Computed values

Compound; Space group; Case; Theory; Remark; Result
CaYIr; -; (110)-oriented slab, thickness t ≈ 7 Å; vdW-DF2; -; CBM depth below vacuum 2.6 eV
Ag5Cu4; P31m; -; N12; -; density of states within about 0.2 eV of the Fermi energy 0.241 states/eV per atom
Cd2OSe; I-42d; -; GGA-PBEsol; -; "shear modulus (VRH average) 14.78 GPa; VRH-averaged elastic modulus E 41.59 GPa; single-crystal elastic constant C11 85.46 GPa; single-crystal elastic constant C12 68.63 GPa; single-crystal elastic constant C13 69.79 GPa; single-crystal elastic constant C33 83.16 GPa"
monoclinic W2Mo2GeSi7; No. 8; neutral vacancy on the Mo sublattice, 36-atom supercell, referenced to the pure elements; PET-OMAD-S (machine-learned potential); -; defect formation energy 3.7 eV
tetragonal Hf5Te4; No. 87; substitutional P on the Te site, 1 out of 12; r²SCAN+D3(BJ)-ATM; -; density of states within about 0.4 eV of the Fermi energy 0.569 states/eV per atom
tetragonal LiPdH(110) surface; No. 123; 21.4 Å thick layer; r²SCAN-L; doubtful: it includes the strain energy of another functional's geometry; γ_surf 0.9 J/m2
tetragonal CoPd2; No. 139; -; PBEsol+DMFT; -; "largest lasting magnetic moment of any d shell in the paramagnetic regime 1.890 μ_B; maximum short-time (τ = 0) d-shell moment 2.003 μ_B"
hexagonal RuCo3(11-20) surface; No. 187; 6.4 Å thick layer; HSE; -; calculated band-gap energy 0.0 eV